DFT results

Cd2OSe [P-4m2] / DFT-PBEsol (remark: doubtful: the cell and its end members may not have kept one structure) / energy of mixing from CdSe and CdO in the F-43m structure 85.28 meV/atom